Calculated properties

| Formula | Symmetry | System | Method | Result | experimental value |
|---|---|---|---|---|---|
| lithium aluminum oxide (LiAlO2) | P63mc | - | r2SCAN | net magnetic moment μ 0.00 μB/atom | - |
| sodium yttrium tantalum nitride (NaYTa2N4) | P2/m | (10-1)-oriented surface | PBE | surface energy 0.93 J m⁻² | - |
| MgO: MgO with 2 B, 1 C and 2 O added, and 2 Mg removed, structure 8e2661 | - | - | PBEsol | energy change from the start 0.68 eV | - |
| nickel boride (Ni2B) | I4/mcm | - | r²SCAN+rVV10 | crystal density 8.38 g cm⁻³; energy above the convex hull of competing phases -24 meV/atom; E_coh 5.67 eV per atom; DOS at EF 0.57 per eV per atom | density 7.9 g/cm³ (CuAl2 type) |
| strontium scandium iridium antimonide (Sr2ScIrSb2) | P-4m2 | (001)-oriented surface | r²SCAN+rVV10 | work function 2.32 eV | - |
| Sc-Cu compound ScCu2 | I4/mmm | (110)-oriented surface | learned potential, on a structure that it relaxed and DFT didn't | hydrogen adatom adsorption energy Ead predicted by an ML potential on its own relaxed structure -0.60 eV; MLIP adsorption energy of CH3 (MLIP-relaxed structure) 0.43 eV; MLP-predicted Ead of H minus that of CH3 on the MLP-relaxed structure -1.03 eV | - |
| magnesium iron hydride (Mg2FeH6) | Fm-3m | - | r2SCAN | net magnetic moment μ 0.00 μB/atom | - |
| holmium technetium silicide (HoTcSi) | Pnma | - | r2SCAN | crystal density 8.95 g cm⁻³; energy above the convex hull of competing phases 69 meV/atom; DOS at EF 0.91 per eV per atom | - |